First-principles data

| Formula | Space group | Case | Theory | Remark | Result |
|---|---|---|---|---|---|
| VC | Fm-3m | B trapped at a vacancy of V, B next to 4 C, host C displaced off the lattice sites | r²SCAN | not checked against measurements; run without spin, though r2SCAN would give the crystal moments; the lone vacancy reconstructs, with host C displaced off the lattice sites | Eb of interstitial B to the vacancy (no ZPE, Eb > 0 for attraction) 2.61 eV; ZPE-corrected binding energy of interstitial boron to the vacancy (positive for attraction) 2.62 eV |
| tungsten carbide (WC) | P-6m2 | one B atom captured by the C monovacancy, B next to 6 W and 2 C | r2SCAN+rVV10 on rescaled r2SCAN geometries | not checked against measurements | Eb of interstitial B to the vacancy (no ZPE, Eb > 0 for attraction) 2.62 eV; B–vacancy binding energy (relative to interstitial B, positive for attraction, with r2SCAN ZPE correction) 2.62 eV |
| Ta2AlC | P63/mmc | one B atom captured by the Ta monovacancy, B next to 2 Al and 4 Ta, one Al atom moved from its own site to a site of Ta | RPBE on rescaled r2SCAN geometries | not checked against measurements; the lowest interstitial has a host atom off its site, which may take a high barrier to reach; in the undisturbed crystal it would dissolve less, bind to vacancies more strongly and perhaps move faster; a site further from the vacancy may bind it more | Eb of interstitial B to the vacancy (no ZPE, Eb > 0 for attraction) -0.08 eV; B–vacancy binding energy (relative to interstitial B, positive for attraction, with r2SCAN ZPE correction) 0.00 eV |
| Ti2AlN | P63/mmc | one B atom captured by the N monovacancy, B next to 6 Ti | PBEsol on rescaled r2SCAN geometries | not checked against measurements | Eb of interstitial B to the vacancy (no ZPE, Eb > 0 for attraction) 2.93 eV; B–vacancy binding energy (relative to interstitial B, positive for attraction, with r2SCAN ZPE correction) 2.88 eV |